Calculated properties

FeIr4In3 (P4/mmm), on the lattice of FeIr4Al3 by PBEsol → elastic stiffness constant C$_{13}$ 435.7 GPa, elastic stiffness constant C$_{33}$ 476.4 GPa, elastic stiffness constant C$_{44}$ 209.8 GPa, maximum local spin moment 2.938 Bohr magnetons, polycrystalline Poisson's ratio ν (Hill average) 0.414, longitudinal sound velocity v$_l$ (polycrystalline) 5.526 km/s
VRh (P4/mmm, no. 123) by PBEsol → elastic stiffness constant C$_{13}$ 187.5 GPa, elastic stiffness constant C$_{33}$ 410.3 GPa, elastic stiffness constant C$_{44}$ 134.4 GPa, polycrystalline Poisson's ratio ν (Hill average) 0.315, longitudinal sound velocity v$_l$ (polycrystalline) 6.466 km/s, polycrystalline transverse sound velocity 3.361 km/s